DFT results

cubic Ti3AgC (Pm-3m)
functional: r²SCAN
ε2 at 3 eV excluding the intraband (Drude) term: 10
ε2 at 5 eV excluding the intraband (Drude) term: 7.4

Ti3Ni4Al (P4/mmm)
functional: r²SCAN
ε2 at 0.5 eV excluding the intraband (Drude) term: 73
ε2 at 0.75 eV excluding the intraband (Drude) term: 37
ε2 at 1 eV excluding the intraband (Drude) term: 23
ε2 at 1.25 eV excluding the intraband (Drude) term: 13
ε2 at 1.5 eV excluding the intraband (Drude) term: 11
ε2 at 2 eV excluding the intraband (Drude) term: 13

tetragonal Sc5ZrIr4 (P4/mmm)
functional: r²SCAN
ε2 at 0.5 eV excluding the intraband (Drude) term: 78
ε2 at 0.75 eV excluding the intraband (Drude) term: 78
ε2 at 1 eV excluding the intraband (Drude) term: 59
ε2 at 1.25 eV excluding the intraband (Drude) term: 39
ε2 at 1.5 eV excluding the intraband (Drude) term: 29
ε2 at 2 eV excluding the intraband (Drude) term: 15

tetragonal SrPd2InGa (P4/nmm)
functional: r²SCAN
ε2 at 3 eV excluding the intraband (Drude) term: 5.6
ε2 at 5 eV excluding the intraband (Drude) term: 5.2

Ag5Ga (C2/m)
functional: r²SCAN
ε2 at 0.5 eV excluding the intraband (Drude) term: 51
ε2 at 0.75 eV excluding the intraband (Drude) term: 43
ε2 at 1 eV excluding the intraband (Drude) term: 36
ε2 at 1.25 eV excluding the intraband (Drude) term: 22
ε2 at 1.5 eV excluding the intraband (Drude) term: 13
ε2 at 2 eV excluding the intraband (Drude) term: 7.8

Sc4RuRh2Sn (R-3m)
functional: r²SCAN
ε2 at 3 eV excluding the intraband (Drude) term: 11
ε2 at 5 eV excluding the intraband (Drude) term: 12

rhombohedral CaZnAl (R-3m)
functional: r²SCAN
ε2 at 3 eV excluding the intraband (Drude) term: 9.3
ε2 at 5 eV excluding the intraband (Drude) term: 5.3

orthorhombic VMoRhIr (Pmmm)
functional: r²SCAN
ε2 at 0.5 eV excluding the intraband (Drude) term: 37
ε2 at 0.75 eV excluding the intraband (Drude) term: 22
ε2 at 1 eV excluding the intraband (Drude) term: 25
ε2 at 1.25 eV excluding the intraband (Drude) term: 37
ε2 at 1.5 eV excluding the intraband (Drude) term: 36
ε2 at 2 eV excluding the intraband (Drude) term: 43

orthorhombic Ca3Pd2Au9 (Immm)
functional: r²SCAN
ε2 at 0.5 eV excluding the intraband (Drude) term: 82
ε2 at 0.75 eV excluding the intraband (Drude) term: 39
ε2 at 1 eV excluding the intraband (Drude) term: 31
ε2 at 1.25 eV excluding the intraband (Drude) term: 23
ε2 at 1.5 eV excluding the intraband (Drude) term: 16
ε2 at 2 eV excluding the intraband (Drude) term: 13

tetragonal Y2Rh5ZnGa2 (P4/mbm)
functional: r²SCAN
ε2 at 0.5 eV excluding the intraband (Drude) term: 66
ε2 at 0.75 eV excluding the intraband (Drude) term: 31
ε2 at 1 eV excluding the intraband (Drude) term: 17
ε2 at 1.25 eV excluding the intraband (Drude) term: 24
ε2 at 1.5 eV excluding the intraband (Drude) term: 27
ε2 at 2 eV excluding the intraband (Drude) term: 19

cubic ScZr7 (Fm-3m)
functional: r²SCAN
ε2 at 3 eV excluding the intraband (Drude) term: 16
ε2 at 5 eV excluding the intraband (Drude) term: 6.4

orthorhombic HfTaAs (Pnma)
functional: r²SCAN
ε2 at 3 eV excluding the intraband (Drude) term: 15
ε2 at 5 eV excluding the intraband (Drude) term: 13